Simulation summary

Within RPBE, the orthorhombic ZrSSe (110) surface (Imma) (thickness t = 5.3 Å) is found to have an electron affinity of 4.44 eV.

Fe-site Mn (MnFe) in tetragonal LiFeO2 (I4_1/amd) (1 in every 8 substituted) was studied in DFT (PBEsol), where its lattice constant a equals 3.994 Å, its lattice constant c equals 8.162 Å, its mean distance from the doped site to its 6 nearest neighbours equals 1.928 Å and its change in volume per atom equals 0.679 %.

Within DFT (PBE), the rhombohedral SrAg4As2 (10-11) surface (R-3m) (thickness t = 7.9 Å) is found to have a surface energy of 0.84 J/m2.

triclinic Mg4SiGe3N8 (P1) was studied in DFT (PBE), where its hole mass (harmonic mean over directions) equals 1.809 m_e and its energy of mixing from MgGeN2 and MgSiN2 in the Pna21 structure equals 4.134 meV/atom.

Within PET-MAD-S 1.6 (machine-learned potential), trigonal HgZn2SeTe2 (P3m1) is found to have a lowest optical phonon at the zone centre (negative if imaginary) of 26.76 cm⁻¹.

Within HSEsol, monoclinic W2MoS5Se (Cm) is found to have a computed band gap of 1.47 eV.

Within DFT (PBE), Zr-site Ta (TaZr) in tetragonal ZrO2 (P4_2/nmc) (Ta doping level: 25%) (remark: doubtful) is found to have a largest spin moment on one atom of 0.584 μB.

Within PBE+D3(BJ), monoclinic Ca3MgCl8 (C2/m) is found to have a mean distance from Mg to its 6 nearest neighbours of 2.547 Å and a mean distance from Ca to its 6 nearest neighbours of 2.730 Å.

Within r2SCAN+rVV10, a sheet of In3GaTe4 (Pm) (2 layers) is found to have a computed smallest direct gap of 1.233 eV.

hexagonal TiO2 (P6_222) was studied in DFT (LDA), where its computed band gap equals 3.27 eV. Measurements on TiO2 (phase not stated) find a band gap of 3.1 eV (298 K).

rhombohedral PbCdTe2 (R3m) was studied in PBE+D3, where its hole mass (harmonic mean over directions) equals 0.390 m_e.

Within HSE06@PBE, the orthorhombic ordered Sn0.5Ge0.5O2 (010) surface (Cmmm) (thickness t = 13.1 Å) is found to have an ionization energy of 8.79 eV.

Sb-site Se (SeSb) (4-fold site) in trigonal B2AlAsSb2 (P3m1) (1 in every 8 substituted) was studied in mBJ, where its computed widest gap near the Fermi level equals 0.555 eV and its computed gap between filled and empty levels equals 0.000 eV.

the monoclinic ordered Ga0.25Al0.75As (010) surface (Cm) (thickness t = 9.9 Å) was studied in DFT (LDA), where its electron affinity equals 4.17 eV.

orthorhombic RbTl3Ga4Se4Te4 (C222) was studied in HSE06@PBE, where its computed band gap equals 1.25 eV.

the trigonal CrFeTe2 (10-10) surface (P-3m1) (thickness t = 10.4 Å) was studied in DFT (PBE), where its work function equals 4.38 eV.